Task: estimate the r2SCAN result for titanium iridium telluride (Ti$_6$IrTe$_2$) (No. 189).
Answer: ρλ along the worst axis 46.3 ×10⁻¹⁶ Ω m²

Task: estimate the r2SCAN result for LaYPtAu (Amm2).
Answer: reflectance (λ = 450 nm) 39 %, reflectance (λ = 550 nm) 39 %, reflectance (λ = 633 nm) 50 % and reflectance (λ = 650 nm) 52 %

Task: estimate the r2SCAN result for intermetallic SrAuSn (No. 62).
Answer: mean Bader charge on strontium atoms 1.40 e, mean Bader charge on gold atoms -1.13 e and mean Bader charge on tin atoms -0.27 e

Q: What does r2SCAN give for intermetallic Rh$_5$Pt$_3$ (No. 65)?
A: The number of 4d electrons per rhodium atom in filled states is 8.2, the occupied Rh 4d band centre relative to E$_F$ is -2.94 eV, the number of 5d electrons per platinum atom in filled states is 8.8 and the occupied Pt 5d band centre relative to E$_F$ is -3.96 eV.